compound; space group; system; method; result; lab value
fluorite-type CoSi2; Fm-3m; at 6 GPa; SCAN; min. optical phonon freq. at Γ (imag. as negative) 347.8 cm-1; -
monoclinic CdZn₂STe₂; Cm; -; DFT-LDA; min. optical phonon freq. at Γ (imag. as negative) 44.05 cm-1; -
cubic In₄Sb₃N; P4̄3m; -; PET-OMat-S (machine-learned potential); min. optical phonon freq. at Γ (imag. as negative) 43.40 cm-1; -
orthorhombic ZrNb₂TaSi₈; C222; -; PET-OMat-S (machine-learned potential); min. optical phonon freq. at Γ (imag. as negative) 113.5 cm-1; -
hexagonal TiB₂; -; -; SevenNet-0 (machine-learned potential); min. optical phonon freq. at Γ (imag. as negative) 349.8 cm-1; -
trigonal ordered In₀.₅Al₀.₅N; P3m1; keeping the GaAlN₂ lattice; GGA-PBEsol; "min. optical phonon freq. at Γ (imag. as negative) 113.3 cm-1; average high-frequency dielectric constant 5.623; isotropically averaged refractive index n(λ → ∞) 2.371"; -
cubic BaSnN₃; Pm3̄m; at p = 1.5 GPa; PET-MAD-S 1.6 (machine-learned potential); min. optical phonon freq. at Γ (imag. as negative) 129.5 cm-1; -
orthorhombic ZnSiN₂; -; under uniaxial strain of +1.5% in the [100] direction, other dimensions fixed; GGA-PBEsol; "min. optical phonon freq. at Γ (imag. as negative) 139.4 cm-1; average high-frequency dielectric constant 5.188; isotropically averaged refractive index n(λ → ∞) 2.278"; ZnSiN2 (Pna21): refractive index = 2.179 (film, at 676.4 nm, in the basal plane, TE min guided mode, assumed to be n_x)
rhombohedral AlInC₃N₆; R3c; -; GGA-PBEsol; min. optical phonon freq. at Γ (imag. as negative) 69.01 cm-1; -
orthorhombic CaCl2; Pnnm; -2.4% biaxial strain in the (010) plane; GGA-PBE; "min. optical phonon freq. at Γ (imag. as negative) 41.68 cm-1; average high-frequency dielectric constant 2.777; isotropically averaged refractive index n(λ → ∞) 1.667"; unstrained CaCl2 (Pnnm): refractive index = 1.52 (at 589 nm, 298 K)
rhombohedral LiBiCl₆; R3̄; [0001] axis strained uniaxially by +1%; GGA-PBEsol; min. optical phonon freq. at Γ (imag. as negative) 66.49 cm-1; -
SnGe3; Cmcm; -; PET-OMat-S (machine-learned potential); min. optical phonon freq. at Γ (imag. as negative) 39.05 cm-1; -